Computed values

compound & symmetry & case & functional & remark & result \\
\hline
gaseous Sn(iPr) & - & name: isopropyltin & CCSD(T)//ωB97X-D3(BJ) & not checked against measurements & vertical ionization energy 6.66 eV; adiabatic ionization energy 6.61 eV; electron affinity at the fixed neutral geometry 0.95 eV; adiabatic electron affinity E$_{ea}$ 1.06 eV; anion vertical detachment energy 1.05 eV \\
rutile TiO$_{2}$ & No. 136 & Cu$_{Ti}$ & r2SCAN with HSE06 band edges & this method missed its lab check on levels & 0–0 transition energy for electron capture starting from charge state -1 2.00 eV; Franck–Condon shift for electron capture at charge -1 0.65 eV; average phonon energy for electron capture in charge state -1 79 meV; lower bound to the Huang-Rhys S factor for electron capture at a centre in charge state -1 8.2; classical nonradiative multiphonon (NMP) barrier for electron capture in charge state -1 0.70 eV; 300 K emission peak width (FWHM) for capture of a CBM electron by the -1 charge state 0.56 eV \\
amorphous indium-zinc oxide (5:1 In:Zn) & - & O atom (bonded to 3 In and 1 Zn; 2.45 Å from the defect) at an O vacancy (charge +2; the missing O was bonded to 4 In and 1 Zn; nearest metals Zn at 2.2 Å, In at 2.5 Å, In at 2.6 Å, In at 2.7 Å and In at 2.8 Å) & r2SCAN meta-GGA & not checked against measurements; a learned potential made the glass; without the cell's charged background, about 0.2 eV higher per unit of positive charge; with the core hole its sign may differ & O 1s binding energy shift in the initial-state approximation, relative to the O mean in the pristine film 0.18 eV; initial-state chemical shift of the O 1s XPS binding energy from the same atom's defect-free value 0.53 eV \\
amorphous In-Ga-Zn oxide (In:Ga:Zn = 3:1:1) & - & O atom (neighbours In at 2.06 Å (which has 5 O), In at 2.09 Å (5 O), In at 2.15 Å (5 O)), defect-free, quenched sample 1 & HSE06 ΔSCF on r2SCAN geometries & not checked against measurements; a learned potential made the glass & ΔBE(O 1s) relative to the O mean in the defect-free film -0.03 eV \\
amorphous In-Ga-Zn oxide (In:Ga:Zn = 3:2:1) & - & In atom (neighbours O at 2.11, 2.14, 2.15, 2.16 and 2.18 Å; nearest metal Zn at 3.08 Å; 2.1 Å from the defect) at an O vacancy (charge +1; the missing O was bonded to 2 In and 1 Ga; nearest metals In at 1.8 Å, In at 2.1 Å, Ga at 2.3 Å, In at 3.0 Å and Ga at 3.4 Å) & r2SCAN meta-GGA & a learned potential made the glass; it may ionize in a larger cell; this form is never the stable one in HSE06 & N$_{s}$↑ − N$_{s}$↓ in the atom's PAW sphere 0.008 electrons; p-projected spin density integrated over the atomic PAW sphere 0.009 electrons; atomic d spin population ρ$_{d}$ within the PAW radius 0.006 electrons \\
Ru$_{2}$CaP$_{2}$ & No. 139 & at the r2SCAN equilibrium geometry & LAK + Boltzmann transport with a constant mean free path & the same calculation in r2SCAN missed its lab check & apparent carrier density 1/(e·abs(⟨R$_{H}$⟩)) at 295 K 16.1 ×10²² cm⁻³; Hall mobility per nanometre of carrier mean free path (T = 295 K) 0.207 cm² V⁻¹ s⁻¹ \\
clean GaN(10$\bar{1}$0) & - & ordered monolayer of the thiol C8H18S (R-SH → RS* + H*, R = octyl, H* on a surface anion), 4.06 × 10¹⁴ molecules/cm², 2 per cell & optB88-vdW on rev-vdW-DF2 geometries & this kind of calculation missed its lab check; such changes were mostly too negative & coating-induced vacuum level shift without band bending -0.86 eV \\
pseudomorphic Ni film on Pd(111) & - & - & rev-vdW-DF2 & the same calculation in r2SCAN+rVV10 missed its lab check on wetting & ΔE$_{f}$ (ML 1) per atom vs. unstrained bulk metal, negative for wetting 0.44 eV; formation energy per atom of monolayer 2 relative to the unstrained bulk metal 0.15 eV; formation energy per atom of monolayer 3 relative to the unstrained bulk metal 0.28 eV; first-monolayer wetting energy per unit area relative to the bulk metal (negative = wetting) 1.05 J/m^2; burial energy per atom of the first monolayer, below the substrate's top layer -0.39 eV \\
non-polar orthorhombic (Pbcn) HfO2 with Sc on 6.25% of the cation sites and compensating vacancies on 1.56% of the O sites & - & stress-free, one quasi-random Hf30Sc2O63 cell & r2SCAN+rVV10 & - & cell volume divided by the number of cation sites 36.32 Å3 \\
Cu$_{2}$CaSi$_{2}$ & No. 139 & at the r2SCAN equilibrium geometry & PBEsol + Boltzmann transport with a constant relaxation time & the same calculation in r2SCAN missed its lab check on Hall coefficients for a constant mean free path & ordinary low-field Hall coefficient R$_{H}$ for B ∥ a at 295 K (negative for electrons) 0.347 ×10⁻¹⁰ m³/C; weak-field ordinary Hall constant at 295 K for a c-axis field (positive if hole-like) -0.398 ×10⁻¹⁰ m³/C; orientationally averaged weak-field ordinary Hall coefficient at 295 K 0.098 ×10⁻¹⁰ m³/C \\
cubic BAs & F-43m & Ge on As's site, in the growth that favours it most, with chemical potentials relative to the elements of -0.18 eV for Ge and 0 eV for As & r2SCAN with HSE06 band edges & not checked against measurements & defect formation energy ΔH$_{D}$,q (q = -1, E$_{F}$ = E$_{V}$) 1.76 eV; defect formation energy at mid-gap 0.84 eV \\
NiSi2 & - & B step (close-packed, with a triangular microfacet) on the (111) surface, fluorite structure, unreconstructed, terrace ending in a whole Si-Ni-Si layer, one layer high, from the vicinal (331) surface with terraces 7.7 Å wide, third lowest-energy edge termination in PBEsol at midway chemical potentials, whose least coordinated atom is Si with 4 neighbours, with 1 more Si atom per period than the crystal and its terraces would have & RPBE on rescaled PBEsol geometries & such dipoles came out smaller than the few measured ones & dipole moment per step-edge period μ$_{step}$ (positive for a work function decrease) -0.264 D \\
one Ne atom on free-standing monolayer h-BN with a triangular nine-atom hole (six B and three N) whose 9 rim atoms each carry one H & - & - & rev-vdW-DF2 on r2SCAN+rVV10 geometries & r2SCAN+rVV10 missed its lab check on the few such cases measured & E$_{ads}$ (physisorption, negative = bound) -0.052 eV \\
interstitial carbon at the coincidence interface joining Si-terminated CoSi$_{2}$(111) and Ta-terminated WC-type TaN(0001) & - & one solute per 0.86 nm² of interface, lattice-matched at 7:12 surface cells with a 10.9° twist, mismatch strain of -2.2% and -2.2% taken up by TaN & r2SCAN meta-GGA & this method missed its lab check; an idealized interface, with no sites tried inside the TaN; the conductor would break within itself first & Rice-Wang change in work of separation per solute atom, solute on the CoSi$_{2}$ fracture surface (negative if embrittling) 1.16 eV; change in ideal work of separation per unit area on solute segregation, solute remaining on the CoSi$_{2}$ surface 0.22 J/m^2 \\
Si adatom on the mixed Rh/Si-terminated RhSi(010) surface (MnP structure) & - & unreconstructed surface & r2SCAN + transition-state theory with r2SCAN vibrations & this method missed its lab check on pure metals' adatoms & log10 of the defect diffusion coefficient in cm²/s at 300 °C perpendicular to [100] -12.1; log10 of the surface-layer thickness–diffusivity product for mass transport (δD, cm^3 s^-1), 100 °C, across [100], at exact stoichiometry -29.9; log10 of the surface-layer thickness–diffusivity product for mass transport (δD, cm^3 s^-1), 300 °C, across [100], at exact stoichiometry -22.8; log10 of the surface-layer thickness–diffusivity product for mass transport (δD, cm^3 s^-1), 400 °C, across [100], at exact stoichiometry -20.8 \\
diamond cubic Si & Fd-3m & interstitial Cr, charge +1, spin 5/2, about Td symmetry, nucleus: Si with 4 Si at 2.36 Å, 6.09 Å from the atom with the most spin, mean of 24 alike & PBEsol on HSE06 geometries & the isotropic part lacks core polarization & Fermi-contact hyperfine coupling a for silicon-29 -0.98 MHz; A$_{dip}$(²⁹Si) (A∥ = A$_{iso}$ + 2A_dip) -0.16 MHz \\